We ran transition-state theory with Eckart tunneling on PW6B95-D3(BJ)//ωB97X-D3(BJ) on the gas-phase ligand exchange Rh(CH2CHCH2)(CO)2 + Si2H6 → RhH(CO)2 + CH2CHCH2SiH2SiH3 (remark: not checked against measurements; a lower saddle may exist) and found that its log10 of the rate constant in cm³ molecule⁻¹ s⁻¹ (100 °C, high-pressure limit) is -23.4, its log10 of the rate constant in cm³ molecule⁻¹ s⁻¹ (200 °C, high-pressure limit) is -21.2, its log10 of the rate constant in cm³ molecule⁻¹ s⁻¹ (300 °C, high-pressure limit) is -20.1 and its log10 of the rate constant in cm³ molecule⁻¹ s⁻¹ (400 °C, high-pressure limit) is -19.4.